First-principles data

We ran r2SCAN+rVV10 on ZnAl₂O₄(111) deposited on BiNbO₄(010) and found that its separation work is 1.95 J/m2 and its interface dipole barrier is 2.45 eV. When Ca₄Bi₂O(001) deposited on trigonal GeO₂(101̄1) is calculated with r2SCAN+rVV10, the separation work is 1.18 J/m2. We ran r2SCAN+rVV10 on SrBi₂Ta₂O₉(100) deposited on PbSb₂O₆(101̄2) and found that its separation work is 1.06 J/m2 and its interface dipole barrier is -2.66 eV. When Fe(110) on LaScO3(010) (orthorhombic perovskite structure) is calculated with r2SCAN+rVV10 (remark: this method failed a lab check: a work of adhesion's change between two substrates), the ideal work of separation (W_sep) is 1.52 J/m2, the work of adhesion (capped at twice the metal surface energy) is 1.52 J/m2 and the Young's contact angle is 118 deg. We ran r2SCAN+rVV10 on Tl(0001) deposited on Si₃N₄(101̄0) (α-silicon nitride type) (remark: this method failed its lab check) and found that its ideal work of separation (W_sep) is 0.95 J/m2, its work of adhesion (capped at twice the metal surface energy) is 0.94 J/m2 and its Young's contact angle is 0 deg. When Bi₄Ge₃O₁₂(100) deposited on Cu₂ZnGeS₄(001) is calculated with r2SCAN+rVV10, the separation work is 0.46 J/m2. When BaAu₂O₄(100) deposited on cubic HfO₂(111) is calculated with r2SCAN+rVV10, the separation work is 1.96 J/m2 and the shortest interatomic distance across the interface is 1.96 angstrom. We ran r2SCAN+rVV10 on P63mc MoN(10-10) on P-43m Cu3TaSe4(100) (remark: this method failed a lab check: work of separation) and found that its separation work is 0.57 J/m2. We ran r2SCAN+rVV10 on Zr₂InN(0001) deposited on SiO₂(101) (I4̄2d) (remark: this method failed a lab check: work of separation) and found that its separation work is 2.43 J/m2. We ran r2SCAN+rVV10 on LiB₃O₅(100) deposited on cubic C(110) and found that its separation work is 0.74 J/m2 and its interface dipole barrier is -0.31 eV. We ran r2SCAN+rVV10 on NbAs(001) deposited on B(011̄2) (remark: this method failed a lab check: work of separation) and found that its separation work is 2.79 J/m2. When TiSi₂(111) (Fddd) deposited on trigonal SiO₂(011̄1) is calculated with r2SCAN+rVV10 (remark: this method failed a lab check: work of separation), the separation work is 0.92 J/m2.